Within HSE06@PBE, a nanosheet of Bi₃SbTe₆ is found to have a calculated min. direct gap of 1.519 eV. Within hybrid DFT (HSE06), ordered Sn₀.₅Si₀.₅O₂ in P6̄m2 is found to have a calculated min. direct gap of 4.879 eV. Within DFT-PBE, InGaZnO₄ in R3m (ε_biax = +2% in the (0001) plane) is found to have a calculated min. direct gap of 1.185 eV. Experimentally, unstrained InGaZnO4 (R-3m) has a band gap of 3.5 eV (single crystal). Within PBE0@PBE, ordered Sn₀.₂₅Ge₀.₂₅Si₀.₅O₂ in Immm (uniaxially strained by -2% along [100]) is found to have a calculated min. direct gap of 5.421 eV. ordered GaP₀.₅As₀.₅ in P4̄m2 was studied in GLLB-SC, where its calculated min. direct gap equals 1.506 eV. In experiments on GaP0.5As0.5 (alloy, F-43m), the smallest direct gap is 2.04 eV (polycrystal, 1e+17 carriers per cm³, 300 K, electroreflectance). La₂O₃ in P4̄m2 was studied in DFT (r2SCAN), where its calculated min. direct gap equals 2.529 eV. Experimentally, La2O3 (C-form, Ia-3) has an optical gap of 5.6 eV (film, onset of strong absorption, UV absorption edge). Within GW (G0W0 from PBE), zinc-blende Sn₀.₅Si₀.₅ (ε_biax = -3% in the (111) plane) is found to have a calculated min. direct gap of 1.274 eV. ordered CsBr₀.₅I₀.₅ in P4/mmm (-1.5% (001) biaxial strain, out-of-plane dimension fixed) was studied in GW (G0W0 from PBE), where its calculated min. direct gap equals 5.874 eV. Within DFT (LDA), ordered Sc₀.₈Ga₀.₂N in R3̄m is found to have a calculated min. direct gap of 1.214 eV. Within HSEsol, a nanosheet of BiGe₂SbS₅ (in-plane εxx = εyy = +2.25%) is found to have a calculated min. direct gap of 1.122 eV. Within GLLB-SC, ordered GaP₀.₅As₀.₂₅Sb₀.₂₅ in Pmm2 is found to have a calculated min. direct gap of 0.625 eV. Within hybrid DFT (HSE06), GaN in Fm3̄m (in the AlN lattice) is found to have a calculated min. direct gap of 6.213 eV. In experiments on unstrained GaN (hexagonal, P63mc), the band gap is 3.4 eV.